{"compound": "Y3CuO6", "space_group": "P-1", "system": "Sc_Y defect (6-fold site), 1/9 substitution", "method": "MACE-MPA-0 (machine-learned potential)", "substitutional energy [eV]": 0.21}
{"compound": "Nb2Cu", "system": "(001) film, about 9 Å thick, with Cr for the outermost Nb", "method": "PBEsol+SOC", "average DOS within approximately ±0.2 eV of the Fermi level [states/eV per atom]": 0.983, "maximum spin magnetic moment on a single atom [Bohr magnetons]": 2.124, "max. abs. orbital moment on a single atom [Bohr magnetons]": 0.021}